Simulation summary

r2SCAN+rVV10 gives In2B3N3As2 (R3m) a formation energy from the elements of 0.09 eV/atom.